Simulation summary

We ran PET-OMat-S (machine-learned potential) on LaIn3Bi2 (space group C2/c) and found that its incompressibility is 41 GPa.
When a tetragonal RhCo4(110) slab (space group I4/mmm) (7.2 Å slab) is calculated with DFT (PBEsol), the net spin moment is 1.55 μB/atom.
We ran DFT (PBEsol) on trigonal Ba3FeSb2O6 (space group P-3m1) (remark: not the ground state) and found that its transverse elastic wave velocity in the polycrystal is 2.350 km s⁻¹ and its θ_D from the mean sound velocity is 307.0 K.
We ran hybrid DFT (HSE06) on tetragonal CaGa2Al2 (space group P4/nmm) (remark: doubtful: it includes the strain energy of another functional's geometry) and found that its formation energy from the elements is -0.34 eV atom⁻¹.
When an atomically thin sheet of monoclinic Ge2Sb4STe7 (space group Pm) (1L) is calculated with hybrid DFT (HSE06), the computed band-gap energy is 0.85 eV.
We ran DFT (r2SCAN) on orthorhombic Fr3RbAg4 (space group Pmmm) and found that its volume is 43.8 Å^3/atom.
We ran hybrid DFT (HSE06) on substitutional La on the Sr site (LaSr) in cubic Sr2TiTaO6 (space group Fm-3m) (1 out of 8) and found that its D(E) averaged from about 0.4 eV below to about 0.4 eV above E_F is 0.198 states/eV per atom.
We ran HSE12 on CaScCuS2Te (space group Cmcm) and found that its computed max. energy gap near E_F is 1.082 eV and its computed energy separation between the highest filled and lowest empty states is 1.082 eV.
When a monoclinic Pd2Au3CuSn6(110) slab (space group C2/m) (4.1 Å slab) is calculated with DFT (PBEsol), the D(E) averaged from about 0.2 eV below to about 0.2 eV above E_F is 0.541 states/eV per atom.
We ran hybrid DFT (HSE06) on a (100) thin film of KGeF3 (around 14 Å in thickness, indices relative to the ordered structure's axes, outermost K exchanged for Rb) and found that its electron affinity χ is 1.01 eV.
When a neutral Al-on-Pt antisite in LaPtPdAl2 (space group P4/nmm) (30-atom cell, from the pure elements) is calculated with r2SCAN+SOC (remark: doubtful: it includes the strain energy of another functional's geometry), the formation enthalpy is 1.97 eV.
When neutral Nb on the Al site (NbAl) (site 3 of 3) in orthorhombic NbCo6Al5 (space group Cmmm) (36 atoms/cell) is calculated with DFT (r2SCAN), the D(E) averaged from about 0.4 eV below to about 0.4 eV above E_F is 0.385 states/eV per atom, the spin polarization P close to the Fermi level is 52.82 %, the total magnetic moment per cell is 8.998 μB and the highest spin moment of any atom is 0.758 μB.
We ran DFT (r2SCAN) on a neutral Ni monovacancy (VNi) in cubic Rh7Ni (space group Fm-3m) (32 atoms/cell) and found that its D(E) averaged from about 0.4 eV below to about 0.4 eV above E_F is 1.205 states/eV per atom, its spin polarization P close to the Fermi level is -10.64 %, its total magnetic moment per cell is 11.51 μB and its highest spin moment of any atom is 1.191 μB.
When V substituting for Al in Al2O3 (space group Pbcn) (6.25% V) is calculated with DFT (PBEsol), the total magnetic moment per cell is 2 μB and the highest spin moment of any atom is 1.545 μB.
We ran hybrid DFT (HSE06) on a trigonal Pb2Sn4S3Se3(10-10) slab (space group P-3m1) (10.8 Å slab) and found that its electron affinity χ is 4.11 eV.
When substitutional Ir on the Pt site (IrPt) in tetragonal Pt2PdAl (space group P4/mbm) (1 out of 16) is calculated with DFT (PBEsol), the D(E) averaged from about 0.4 eV below to about 0.4 eV above E_F is 0.566 states/eV per atom.
We ran SevenNet-l3i5 (machine-learned potential) on a hexagonal TaZn3(0001) slab (space group P6_3/mmc) (20.0 Å slab) and found that its specific surface energy is 1.21 J/m².
We ran DFT (r2SCAN) on monoclinic RbCl2F (space group Cm) and found that its volume is 31.4 Å^3/atom.
We ran hybrid DFT (HSE06) on substitutional Ag on the Zn site (AgZn) in monoclinic ZnBF5 (space group C2/c) (1 out of 4) and found that its unit cell dimension a is 7.228 Å, its lattice parameter b is 8.267 Å, its lattice constant c is 7.233 Å, its mean dopant-site bond length (CN = 2) is 2.003 Å and its change in cell volume per atom is 4.263 %.
We ran r2SCAN+D3(BJ)-ATM on the (010) surface of YScGe2 (space group Pmc21) (5.6 Å film) and found that its work function is 3.36 eV.
We ran DFT-LDA on a rhombohedral Mg8LaSb6(11-20) slab (space group R-3) (8.1 Å slab) (remark: doubtful: it includes the strain energy of another functional's geometry) and found that its specific surface energy is 0.81 J/m².
We ran r2SCAN+SOC on a tetragonal Ag2CuInSe4(100) slab (space group I-42m) (10.7 Å slab) (remark: doubtful: it includes the strain energy of another functional's geometry) and found that its specific surface energy is 0.30 J/m².
When substitutional Ta on the Ti site (TaTi) in C11b Ti2Pd (1 out of 18) is calculated with DFT (r2SCAN), the D(E) averaged from about 0.4 eV below to about 0.4 eV above E_F is 0.704 states/eV per atom.
We ran hybrid DFT (HSE06) on trigonal Mg3Ir2ZnSi2 (space group P3m1) and found that its D(E) averaged from about 0.4 eV below to about 0.4 eV above E_F is 0.211 states/eV per atom.
When monoclinic LaPdIn4 (space group P2_1/m) is calculated with HSE12s, the D(E) averaged from about 0.4 eV below to about 0.4 eV above E_F is 0.302 states/eV per atom.
When substitutional Cr on the W site (CrW) (site 2 of 3) in tetragonal TiW7 (space group P-4m2) (1 out of 28) is calculated with DFT (r2SCAN), the D(E) averaged from about 0.4 eV below to about 0.4 eV above E_F is 0.643 states/eV per atom.
When substitutional Cl on the C site (ClC) in rhombohedral Ni3C (space group R-3c) (1 out of 8) is calculated with DFT (r2SCAN), the unit cell dimension a is 4.639 Å, the lattice constant c is 12.81 Å, the mean dopant-site bond length (CN = 6) is 2.115 Å and the change in cell volume per atom is 3.850 %.
We ran HSEsol on a monoclinic Cd3O2S(010) slab (space group Cc) (11.3 Å slab) and found that its valence band maximum below the vacuum level is 6.64 eV.
When a neutral As monovacancy (VAs) in orthorhombic Rb2AsP2 (space group Fmmm) (30 atoms/cell) is calculated with r2SCAN+D4, the total magnetic moment per cell is 1 μB and the highest spin moment of any atom is 0.135 μB.
When orthorhombic Al2Ga2PSb3 (space group Amm2) is calculated with DFT-LDA (remark: doubtful: it includes the strain energy of another functional's geometry), the formation energy from the elements is -0.18 eV atom⁻¹.
When monoclinic Na2Li3RuO4 (space group C2) is calculated with hybrid DFT (HSE06), the formation energy from the elements is -1.56 eV atom⁻¹.
When a monoclinic IrPtGe2(010) slab (space group P2_1/m) (5.5 Å slab) is calculated with hybrid DFT (HSE06), the work function is 4.75 eV.